First-principles data

Compound; Case; Functional; Result
transition state for the gas-phase protolysis reaction Ti(CH3O)2Br2 + CH3OH → Ti(CH3O)3Br + HBr; singlet-state reaction; ωB97X-D3(BJ); "Ti-Br distance (breaking bond) 3.54 Å; Ti-Br Mayer bond order (breaking bond) 0.15; H-O distance (breaking bond) 1.23 Å; H-O Mayer bond order (breaking bond) 0.39; Ti-O distance (forming bond) 1.91 Å; Ti-O Mayer bond order (forming bond) 0.69"
transition state for the gas-phase protolysis reaction Ti(NH2)Br3 + NH3 → Ti(NH2)2Br2 + HBr; singlet-state reaction; ωB97X-D3(BJ); "Ti-Br distance (breaking bond) 3.80 Å; Ti-Br Mayer bond order (breaking bond) 0.09; H-N distance (breaking bond) 1.44 Å; H-N Mayer bond order (breaking bond) 0.27; Ti-N distance (forming bond) 1.95 Å; Ti-N Mayer bond order (forming bond) 0.94"
homogeneous gas-phase protolytic reaction between TiHBr3 and H2 producing TiH2Br2 and HBr; -; ωB97X-D3(BJ); "Ti-Br distance (reacting bond in the first reactant) 2.30 Å; Ti-Br Mayer bond order (reacting bond in the first reactant) 1.20; Hirshfeld charge on the Ti in the first reactant 0.34 e; H-H distance (reacting bond in the second reactant) 0.76 Å; H-H Mayer bond order (reacting bond in the second reactant) 1.00"
homogeneous gas-phase protolytic reaction between Ti(OH)3Br and H2O producing Ti(OH)4 and HBr; -; ωB97X-D3(BJ); "Ti-Br distance (reacting bond in the first reactant) 2.38 Å; Ti-Br Mayer bond order (reacting bond in the first reactant) 0.98; Hirshfeld charge on the Ti in the first reactant 0.61 e; H-O distance (reacting bond in the second reactant) 0.96 Å; H-O Mayer bond order (reacting bond in the second reactant) 1.00"